| Compound | Symmetry | Case | Method | Remark | Result |
|---|---|---|---|---|---|
| single In atom on freestanding 1T-ZrS₂ monolayer with one S vacancy in the top S layer | - | at the saddle point for penetration through the sheet | r²SCAN+rVV10 | the saddle is unconfirmed | atom height above the monolayer mid-plane -0.56 Å; Bader partial charge of indium 0.45 e; minimum In–S distance 2.46 Å; minimum In–Zr distance 2.73 Å; structural deformation energy of the sheet 3.00 eV |
| zinc telluride | F4̄3m | oxygen on a tellurium site at a coherent twin boundary (CTB) on (111), rotation twin, q = 0 | PBEsol on r²SCAN geometries | not checked against measurements | segregation energy at the site closest to the fault plane (negative = bound) -0.017 eV |
| the Σ9 (110) twist grain boundary in bcc Ta | - | - | PBEsol | not checked against measurements; the cut leaves faces that lie above the crystal's plain ones | interfacial work of separation 4.91 J m-2 |
| amorphous 2:1:3 indium-gallium-zinc oxide | - | O atom (bonded to 1 In and 3 Zn; 3.59 Å from the defect) at an O vacancy (charge 0; the missing O was bonded to 2 In, 1 Ga and 1 Zn; nearest metals In at 1.9 Å, In at 2.2 Å, Ga at 2.4 Å, Zn at 3.0 Å and Zn at 3.4 Å) | r2SCAN | not checked against measurements; a learned potential made the glass; includes a lasting rearrangement of the glass; with the core hole its sign may differ | initial-state O 1s binding energy relative to the average for oxygen in the defect-free film 0.51 eV; initial-state O 1s core-level binding energy shift relative to the same atom in the defect-free structure 0.02 eV |
| prereaction complex for gas-phase formation of RuH(CH₃O)(CO)₄ from Ru(CO)₄ and CH₃OH by oxidative addition (OA) | - | multiplicity: singlet | ωB97X-D3(BJ) | - | entropy minus the summed entropies of the isolated reactants, all at 1 bar and 298 K -145.1 J/(mol K); net charge of the first reactant fragment from Hirshfeld population analysis -0.15 e |
| splitting of a free SeO₂Cl₂ molecule into neutral SeOCl₂ and O fragments | - | - | ωB97M-V//ωB97X-D3(BJ) | not checked against measurements | bond dissociation energy at 0 K 2.13 eV |
| a-In-Zn-O (cation ratio In:Zn = 1:2) | - | In atom (neighbours O at 2.11, 2.14, 2.16, 2.20, 2.22 and 2.28 Å; nearest metal Zn at 2.92 Å; 2.82 Å from the defect) at interstitial H (charge 0; as H on metal; nearest metals Zn at 1.7 Å, In at 2.0 Å, Zn at 2.3 Å, In at 2.8 Å and In at 2.9 Å) | LAK on r²SCAN geometries | a learned potential made the glass; the structure isn't a minimum in HSE06; this form is never the stable one in HSE06 | spin-up minus spin-down s-electron count in the atomic PAW sphere -0.002 electrons; p-orbital spin population in the atom's PAW sphere -0.002 electrons; d component of the site-projected spin magnetisation (PAW sphere) -0.001 electrons |
| the aqueous cleavage of the Si-N bond of Si(OH)3-N(SiH3)2 (a cluster model of silicon nitride) by H2F3⁻ | - | 3 further explicit waters, etchant at 1 mol/L, associative path | ωB97M-V/C-PCM//B3LYP-D4 | this method missed its lab check; the change with temperature is unreliable; ωB97M-V's Si-N barriers are far below those from measured etch rates | decadic logarithm of the Eyring–Polanyi rate per bond in s⁻¹ at 80 °C with etchant at 1 mol dm⁻³ 1.9 |